DFT results

- amorphous phase of In-Ga-Zn-O with 3:2:1 cation stoichiometry, H atom (neighbours Ga at 1.62 Å (which has 4 O), Zn at 1.66 Å (3 O); nearest O at 2.45 and 2.62 Å) at an O vacancy holding one H (charge -1; as H on metal; the missing O was bonded to 1 In, 1 Ga and 2 Zn; nearest metals Ga at 1.8 Å, Zn at 1.8 Å, In at 2.4 Å, Zn at 2.4 Å and Ga at 2.6 Å): HSE06 on r2SCAN geometries (remark: such values missed their lab check, which had only other elements; a learned potential made the glass; it may ionize in a larger cell; metals trap two of the electrons, and in HSE06 such forms are almost never as stable as charge +1) ²H quadrupole coupling constant C_Q 0.093 MHz, quadrupolar asymmetry parameter η_Q 0.24
- amorphous InZnO_x (In/Zn = 1/1), H atom (neighbours In at 1.93 Å (which has 5 O), In at 1.96 Å (5 O); nearest O at 2.72 and 2.72 Å) at an O vacancy holding one H (charge +1; as H on metal; the missing O was bonded to 3 In; nearest metals In at 1.9 Å, In at 2.3 Å, In at 2.6 Å, Zn at 3.3 Å and Zn at 3.3 Å): r²SCAN (remark: such values missed their lab check, which had only other elements; a learned potential made the glass; includes a lasting rearrangement of the glass) ²H quadrupole coupling constant C_Q 0.059 MHz, quadrupolar asymmetry parameter η_Q 0.05
- amorphous Ga-Zn oxide (Ga:Zn = 5:1), H atom (neighbours Zn at 1.68 Å (which has 4 O), Ga at 1.73 Å (5 O); nearest O at 2.53 and 2.54 Å) at interstitial H (charge -1; as H on metal; nearest metals Zn at 1.7 Å, Ga at 1.7 Å, Zn at 2.8 Å, Ga at 3.1 Å and Ga at 3.1 Å): LAK on r2SCAN geometries (remark: such values missed their lab check, which had only other elements; a learned potential made the glass; usually not the lowest form at this charge; the sign means little, as η is near 1) ²H quadrupole coupling constant C_Q 0.047 MHz, quadrupolar asymmetry parameter η_Q 0.91
- amorphous In-Zn oxide (In:Zn = 1:2), H atom (of a hydroxyl; nearest O at 1.005 and 1.61 Å; its O has In at 2.15 Å (which has 6 O), In at 2.16 Å (5 O)) at interstitial H (charge +1; as a hydroxyl; nearest metals Zn at 2.2 Å, In at 2.5 Å, In at 2.7 Å, Zn at 2.8 Å and Zn at 2.9 Å): HSE06 on r2SCAN geometries (remark: such values missed their lab check, which had only other elements; a learned potential made the glass) ²H quadrupole coupling constant C_Q 0.178 MHz, quadrupolar asymmetry parameter η_Q 0.15
- amorphous GaZnO_x (Ga/Zn = 1/5), H atom (of a hydroxyl; nearest O at 0.971 and 2.36 Å; its O has Ga at 1.91 Å (which has 4 O), Zn at 2.08 Å (4 O), Zn at 2.18 Å (5 O)) at interstitial H (charge -1; as a hydroxyl; nearest metals Ga at 2.4 Å, Zn at 2.6 Å, Zn at 2.7 Å, Zn at 2.8 Å and Zn at 2.8 Å): HSE06 on r2SCAN geometries (remark: such values missed their lab check, which had only other elements; a learned potential made the glass; metals trap two of the electrons, and in HSE06 such forms are almost never as stable as charge +1; includes a lasting rearrangement of the glass) ²H quadrupole coupling constant C_Q 0.283 MHz, quadrupolar asymmetry parameter η_Q 0.07
- amorphous InGaO_x (In/Ga = 1/5), H atom (neighbours Ga at 1.65 Å (which has 4 O), Ga at 1.80 Å (4 O); nearest O at 2.33 and 2.37 Å; H at 2.00 Å) at an O vacancy with two H 4.0 and 5.8 Å away (charge +2; as one H on metal and a hydroxyl; the missing O was bonded to 3 Ga; the metals nearest to the vacant site are Ga at 2.1 Å, Ga at 2.2 Å, Ga at 2.6 Å, Ga at 2.8 Å and Ga at 3.0 Å): LAK on r2SCAN geometries (remark: such values missed their lab check, which had only other elements; a learned potential made the glass; includes a lasting rearrangement of the glass) ²H quadrupole coupling constant C_Q 0.057 MHz, quadrupolar asymmetry parameter η_Q 0.73
- amorphous In-Ga-Zn oxide (In:Ga:Zn = 1:4:1), H atom (of a hydroxyl; nearest O at 0.969 and 1.97 Å; its O has Ga at 1.94 Å (which has 5 O), Ga at 1.95 Å (5 O)) at interstitial H (charge +1; as a hydroxyl; nearest metals Ga at 2.5 Å, Ga at 2.6 Å, Ga at 2.6 Å, Ga at 3.1 Å and Ga at 3.2 Å): HSE06 on r2SCAN geometries (remark: such values missed their lab check, which had only other elements; a learned potential made the glass) ²H quadrupole coupling constant C_Q 0.282 MHz, quadrupolar asymmetry parameter η_Q 0.03
- amorphous phase of In-Ga-Zn-O with 1:3:6 cation stoichiometry, H atom (of a hydroxyl; nearest O at 0.989 and 1.76 Å; its O has Zn at 2.02 Å (which has 4 O), Zn at 2.08 Å (4 O), In at 2.46 Å (5 O)) at interstitial H (charge +1; as a hydroxyl; nearest metals Zn at 2.2 Å, Zn at 2.4 Å, Ga at 2.4 Å, In at 2.7 Å and Zn at 2.8 Å): LAK on r2SCAN geometries (remark: such values missed their lab check, which had only other elements; a learned potential made the glass) ²H quadrupole coupling constant C_Q 0.222 MHz, quadrupolar asymmetry parameter η_Q 0.04
- amorphous InZnO_x (In/Zn = 1/5), H atom (of a hydroxyl; nearest O at 0.982 and 1.91 Å; its O has Zn at 2.07 Å (which has 4 O), Zn at 2.10 Å (4 O), In at 2.20 Å (5 O)) at interstitial H (charge -1; as a hydroxyl; nearest metals Zn at 2.3 Å, Zn at 2.3 Å, Zn at 2.6 Å, In at 2.6 Å and In at 2.6 Å): LAK on r2SCAN geometries (remark: such values missed their lab check, which had only other elements; a learned potential made the glass; metals trap two of the electrons, and in HSE06 such forms are almost never as stable as charge +1) ²H quadrupole coupling constant C_Q 0.242 MHz, quadrupolar asymmetry parameter η_Q 0.03
- amorphous phase of In-Ga-Zn-O with 2:1:2 cation stoichiometry, H atom (of a hydroxyl; nearest O at 1.025 and 1.49 Å; its O has Ga at 1.99 Å (which has 4 O), In at 2.25 Å (5 O), In at 2.30 Å (6 O)) at interstitial H (charge -1; as a hydroxyl; nearest metals In at 2.6 Å, In at 2.7 Å, Ga at 2.7 Å, In at 2.8 Å and In at 3.0 Å): r²SCAN (remark: such values missed their lab check, which had only other elements; a learned potential made the glass; it may ionize in a larger cell; metals trap two of the electrons, and in HSE06 such forms are almost never as stable as charge +1; includes a lasting rearrangement of the glass) ²H quadrupole coupling constant C_Q 0.141 MHz, quadrupolar asymmetry parameter η_Q 0.12
- amorphous phase of In-Ga-Zn-O with 2:1:3 cation stoichiometry, H atom (neighbours In at 1.86 Å (which has 5 O); nearest O at 2.40 and 2.54 Å) at interstitial H (charge -1; as H on metal; nearest metals In at 1.9 Å, In at 2.5 Å, In at 2.5 Å, Zn at 2.5 Å and Ga at 2.7 Å): HSE06 on r2SCAN geometries (remark: such values missed their lab check, which had only other elements; a learned potential made the glass; usually not the lowest form at this charge) ²H quadrupole coupling constant C_Q 0.035 MHz, quadrupolar asymmetry parameter η_Q 0.30
- amorphous phase of In-Ga-Zn-O with 2:3:1 cation stoichiometry, H atom (of a hydroxyl; nearest O at 1.023 and 1.49 Å; its O has Ga at 1.86 Å (which has 4 O), In at 2.11 Å (6 O)) at interstitial H (charge +1; as a hydroxyl; nearest metals Ga at 2.3 Å, In at 2.6 Å, In at 2.7 Å, In at 2.9 Å and In at 2.9 Å): LAK on r2SCAN geometries (remark: such values missed their lab check, which had only other elements; a learned potential made the glass) ²H quadrupole coupling constant C_Q 0.139 MHz, quadrupolar asymmetry parameter η_Q 0.19
- amorphous InZnO_x (In/Zn = 1/3), H atom (neighbours In at 1.82 Å (which has 4 O), Zn at 1.93 Å (3 O), Zn at 2.22 Å (4 O); nearest O at 2.58 and 2.73 Å) at an O vacancy holding two H (charge 0; as two H on metals; the missing O was bonded to 1 In and 3 Zn; nearest metals In at 2.0 Å, Zn at 2.1 Å, Zn at 2.1 Å, Zn at 2.3 Å and In at 3.3 Å): HSE06 on r2SCAN geometries (remark: such values missed their lab check, which had only other elements; a learned potential made the glass) ²H quadrupole coupling constant C_Q 0.047 MHz, quadrupolar asymmetry parameter η_Q 0.57
- amorphous GaZnO_x (Ga/Zn = 2/1), H atom (neighbours Ga at 1.61 Å (which has 4 O), Zn at 2.11 Å (4 O); nearest O at 2.38 and 2.47 Å) at interstitial H (charge -1; as H on metal; nearest metals Ga at 1.6 Å, Zn at 2.1 Å, Ga at 2.3 Å, Ga at 2.9 Å and Ga at 3.1 Å): LAK on r2SCAN geometries (remark: such values missed their lab check, which had only other elements; a learned potential made the glass; usually not the lowest form at this charge; includes a lasting rearrangement of the glass) ²H quadrupole coupling constant C_Q 0.067 MHz, quadrupolar asymmetry parameter η_Q 0.26
- amorphous InGaO_x (In/Ga = 3/1), H atom (neighbours In at 1.89 Å (which has 5 O), In at 1.97 Å (4 O); nearest O at 2.87 and 2.93 Å) at an O vacancy holding one H (charge +1; as H on metal; the missing O was bonded to 3 In and 1 Ga; nearest metals In at 2.1 Å, In at 2.1 Å, Ga at 2.4 Å, In at 2.6 Å and In at 3.6 Å): LAK on r2SCAN geometries (remark: such values missed their lab check, which had only other elements; a learned potential made the glass) ²H quadrupole coupling constant C_Q 0.059 MHz, quadrupolar asymmetry parameter η_Q 0.23
- amorphous phase of In-Ga-Zn-O with 1:1:2 cation stoichiometry, H atom (of a hydroxyl; nearest O at 0.970 and 2.43 Å; its O has In at 2.18 Å (which has 6 O), In at 2.19 Å (6 O)) at interstitial H (charge +1; as a hydroxyl; nearest metals In at 2.7 Å, In at 2.8 Å, Zn at 2.9 Å, Zn at 2.9 Å and Ga at 3.1 Å): LAK on r2SCAN geometries (remark: such values missed their lab check, which had only other elements; a learned potential made the glass) ²H quadrupole coupling constant C_Q 0.290 MHz, quadrupolar asymmetry parameter η_Q 0.03
- glassy InGaZnO4, H atom (neighbours In at 1.80 Å (which has 5 O), In at 2.25 Å (5 O), In at 2.35 Å (5 O); nearest O at 2.28 and 2.45 Å) at an O vacancy with one H 3.4 Å away (charge -1; as H on metal; the missing O was bonded to 3 In and 1 Ga; the metals nearest to the vacant site are Ga at 1.5 Å, Zn at 1.9 Å, Ga at 2.2 Å, Zn at 3.2 Å and Ga at 3.3 Å): LAK on r2SCAN geometries (remark: such values missed their lab check, which had only other elements; a learned potential made the glass; metals trap two of the electrons, and in HSE06 such forms are almost never as stable as charge +1) ²H quadrupole coupling constant C_Q 0.043 MHz, quadrupolar asymmetry parameter η_Q 0.13
- glassy In2O3, H atom (of a hydroxyl; nearest O at 0.969 and 2.34 Å; its O has In at 2.35 Å (which has 7 O), In at 2.43 Å (5 O), In at 2.46 Å (5 O)) at interstitial H (charge -1; as a hydroxyl; nearest metals In at 2.6 Å, In at 2.7 Å, In at 2.8 Å, In at 2.8 Å and In at 2.9 Å): HSE06 on r2SCAN geometries (remark: such values missed their lab check, which had only other elements; a learned potential made the glass; metals trap two of the electrons, and in HSE06 such forms are almost never as stable as charge +1; includes a lasting rearrangement of the glass) ²H quadrupole coupling constant C_Q 0.300 MHz, quadrupolar asymmetry parameter η_Q 0.03
- amorphous InGaO_x (In/Ga = 1/2), H atom (neighbours Ga at 1.51 Å (which has 3 O); nearest O at 2.56 and 2.58 Å) at an O vacancy holding one H (charge -1; as H on metal; the missing O was bonded to 1 In and 2 Ga; nearest metals Ga at 1.7 Å, Ga at 1.9 Å, In at 2.2 Å, In at 3.2 Å and Ga at 3.5 Å): HSE06 on r2SCAN geometries (remark: such values missed their lab check, which had only other elements; a learned potential made the glass; the structure isn't a minimum in HSE06; metals trap two of the electrons, and in HSE06 such forms are almost never as stable as charge +1) ²H quadrupole coupling constant C_Q 0.088 MHz, quadrupolar asymmetry parameter η_Q 0.04
- amorphous phase of In-Ga-Zn-O with 5:1:3 cation stoichiometry, H atom (of a hydroxyl; nearest O at 0.978 and 1.81 Å; its O has Zn at 2.04 Å (which has 4 O), Zn at 2.04 Å (4 O), In at 2.26 Å (6 O)) at interstitial H (charge -1; as a hydroxyl; nearest metals Zn at 2.6 Å, In at 2.6 Å, Ga at 2.6 Å, Zn at 2.6 Å and Ga at 2.7 Å): HSE06 on r2SCAN geometries (remark: such values missed their lab check, which had only other elements; a learned potential made the glass; it may ionize in a larger cell; metals trap two of the electrons, and in HSE06 such forms are almost never as stable as charge +1; includes a lasting rearrangement of the glass) ²H quadrupole coupling constant C_Q 0.250 MHz, quadrupolar asymmetry parameter η_Q 0.03
- amorphous In-Ga-Zn oxide (In:Ga:Zn = 1:2:1), H atom (of a hydroxyl; nearest O at 0.985 and 1.80 Å; its O has Ga at 1.93 Å (which has 4 O), Zn at 1.98 Å (4 O), In at 2.43 Å (6 O)) at an O vacancy holding two H (charge +2; as one H on metal and a hydroxyl; the missing O was bonded to 2 Ga and 1 Zn; nearest metals Ga at 1.6 Å, Zn at 2.7 Å, Ga at 2.8 Å, Ga at 2.8 Å and Ga at 3.1 Å): LAK on r2SCAN geometries (remark: such values missed their lab check, which had only other elements; a learned potential made the glass) ²H quadrupole coupling constant C_Q 0.233 MHz, quadrupolar asymmetry parameter η_Q 0.03
- amorphous GaZnO_x (Ga/Zn = 1/1), H atom (neighbours Zn at 1.65 Å (which has 3 O), Ga at 1.78 Å (4 O); nearest O at 2.52 and 2.53 Å) at an O vacancy holding one H (charge +1; as H on metal; the missing O was bonded to 1 Ga and 2 Zn; nearest metals Zn at 2.0 Å, Ga at 2.1 Å, Zn at 2.3 Å, Ga at 2.9 Å and Ga at 3.2 Å): HSE06 on r2SCAN geometries (remark: such values missed their lab check, which had only other elements; a learned potential made the glass) ²H quadrupole coupling constant C_Q 0.066 MHz, quadrupolar asymmetry parameter η_Q 0.33
- amorphous In-Ga-Zn oxide (In:Ga:Zn = 2:2:1), H atom (of a hydroxyl; nearest O at 0.970 and 2.17 Å; its O has In at 2.17 Å (which has 5 O), In at 2.28 Å (6 O)) at interstitial H (charge -1; as a hydroxyl; nearest metals In at 2.6 Å, Ga at 2.7 Å, In at 2.8 Å, Ga at 2.8 Å and In at 2.8 Å): HSE06 on r2SCAN geometries (remark: such values missed their lab check, which had only other elements; a learned potential made the glass; metals trap two of the electrons, and in HSE06 such forms are almost never as stable as charge +1; includes a lasting rearrangement of the glass) ²H quadrupole coupling constant C_Q 0.287 MHz, quadrupolar asymmetry parameter η_Q 0.06
- amorphous phase of In-Ga-Zn-O with 5:1:6 cation stoichiometry, H atom (neighbours Zn at 1.59 Å (which has 3 O), Zn at 1.68 Å (4 O); nearest O at 2.30 and 2.51 Å) at an O vacancy with one H 2.5 Å away (charge -1; as H on metal; the missing O was bonded to 2 In and 2 Zn; the metals nearest to the vacant site are In at 1.6 Å, In at 1.9 Å, In at 2.5 Å, Zn at 2.5 Å and Zn at 2.8 Å): r²SCAN (remark: such values missed their lab check, which had only other elements; a learned potential made the glass; it may ionize in a larger cell; metals trap two of the electrons, and in HSE06 such forms are almost never as stable as charge +1; includes a lasting rearrangement of the glass) ²H quadrupole coupling constant C_Q 0.070 MHz, quadrupolar asymmetry parameter η_Q 0.41
- amorphous phase of In-Ga-Zn-O with 4:1:1 cation stoichiometry, H atom (of a hydroxyl; nearest O at 0.991 and 1.77 Å; its O has Ga at 2.05 Å (which has 6 O), In at 2.26 Å (5 O), In at 2.34 Å (6 O)) at interstitial H (charge +1; as a hydroxyl; nearest metals Ga at 2.7 Å, In at 2.7 Å, In at 2.8 Å, In at 2.9 Å and In at 3.0 Å): HSE06 on r2SCAN geometries (remark: such values missed their lab check, which had only other elements; a learned potential made the glass; includes a lasting rearrangement of the glass) ²H quadrupole coupling constant C_Q 0.219 MHz, quadrupolar asymmetry parameter η_Q 0.05
- amorphous InZnO_x (In/Zn = 5/1), H atom (of a hydroxyl; nearest O at 0.969 and 2.55 Å; its O has Zn at 2.17 Å (which has 5 O), In at 2.19 Å (5 O), In at 2.34 Å (6 O)) at interstitial H (charge +1; as a hydroxyl; nearest metals Zn at 2.5 Å, In at 2.6 Å, In at 2.6 Å, In at 3.0 Å and Zn at 3.2 Å): HSE06 on r2SCAN geometries (remark: such values missed their lab check, which had only other elements; a learned potential made the glass) ²H quadrupole coupling constant C_Q 0.301 MHz, quadrupolar asymmetry parameter η_Q 0.04
- amorphous In-Ga-Zn oxide (In:Ga:Zn = 10:1:1), H atom (neighbours In at 1.86 Å (which has 3 O), In at 2.07 Å (5 O); nearest O at 2.54 and 2.64 Å) at an O vacancy with one H 2.5 Å away (charge -1; as H on metal; the missing O was bonded to 2 In and 1 Ga; the metals nearest to the vacant site are In at 1.4 Å, Ga at 1.6 Å, In at 2.2 Å, In at 3.2 Å and In at 3.5 Å): HSE06 on r2SCAN geometries (remark: such values missed their lab check, which had only other elements; a learned potential made the glass; metals trap two of the electrons, and in HSE06 such forms are almost never as stable as charge +1) ²H quadrupole coupling constant C_Q 0.037 MHz, quadrupolar asymmetry parameter η_Q 0.68
- amorphous GaZnO_x (Ga/Zn = 1/2), H atom (of a hydroxyl; nearest O at 0.985 and 1.84 Å; its O has Zn at 1.99 Å (which has 4 O), Zn at 2.01 Å (4 O), Zn at 2.03 Å (5 O)) at interstitial H (charge +1; as a hydroxyl; nearest metals Zn at 2.4 Å, Zn at 2.4 Å, Zn at 2.4 Å, Ga at 2.6 Å and Zn at 2.8 Å): LAK on r2SCAN geometries (remark: such values missed their lab check, which had only other elements; a learned potential made the glass; includes a lasting rearrangement of the glass) ²H quadrupole coupling constant C_Q 0.229 MHz, quadrupolar asymmetry parameter η_Q 0.03
- amorphous phase of In-Ga-Zn-O with 1:3:2 cation stoichiometry, H atom (of a hydroxyl; nearest O at 1.002 and 1.68 Å; its O has Ga at 1.88 Å (which has 5 O), Zn at 1.96 Å (4 O)) at interstitial H (charge +1; as a hydroxyl; nearest metals Zn at 2.3 Å, Ga at 2.3 Å, Zn at 2.8 Å, Ga at 2.9 Å and Ga at 3.0 Å): LAK on r2SCAN geometries (remark: such values missed their lab check, which had only other elements; a learned potential made the glass; includes a lasting rearrangement of the glass) ²H quadrupole coupling constant C_Q 0.186 MHz, quadrupolar asymmetry parameter η_Q 0.12
- amorphous In-Ga-Zn oxide (In:Ga:Zn = 3:1:1), H atom (of a hydroxyl; nearest O at 0.991 and 1.72 Å; its O has In at 2.10 Å (which has 6 O), In at 2.11 Å (5 O), In at 2.25 Å (6 O)) at interstitial H (charge +1; as a hydroxyl; nearest metals In at 2.3 Å, In at 2.6 Å, In at 2.7 Å, In at 2.9 Å and In at 3.3 Å): LAK on r2SCAN geometries (remark: such values missed their lab check, which had only other elements; a learned potential made the glass; includes a lasting rearrangement of the glass) ²H quadrupole coupling constant C_Q 0.214 MHz, quadrupolar asymmetry parameter η_Q 0.08
- glassy Ga2O3, H atom (neighbours Ga at 1.67 Å (which has 4 O), Ga at 1.72 Å (4 O); nearest O at 2.45 and 2.56 Å) at an O vacancy holding one H (charge +1; as H on metal; the missing O was bonded to 3 Ga; nearest metals Ga at 1.7 Å, Ga at 2.1 Å, Ga at 2.3 Å, Ga at 3.3 Å and Ga at 3.3 Å): r²SCAN (remark: such values missed their lab check, which had only other elements; a learned potential made the glass) ²H quadrupole coupling constant C_Q 0.084 MHz, quadrupolar asymmetry parameter η_Q 0.22
- amorphous phase of In-Ga-Zn-O with 3:1:2 cation stoichiometry, H atom (neighbours In at 1.87 Å (which has 4 O), In at 1.90 Å (5 O); nearest O at 2.32 and 2.37 Å) at an O vacancy with one H 3.6 Å away (charge -1; as H on metal; the missing O was bonded to 3 In and 1 Ga; the metals nearest to the vacant site are Zn at 1.5 Å, Ga at 1.6 Å, In at 2.5 Å, Zn at 2.8 Å and Zn at 3.5 Å): r²SCAN (remark: such values missed their lab check, which had only other elements; a learned potential made the glass; it may ionize in a larger cell; metals trap two of the electrons, and in HSE06 such forms are almost never as stable as charge +1) ²H quadrupole coupling constant C_Q 0.050 MHz, quadrupolar asymmetry parameter η_Q 0.45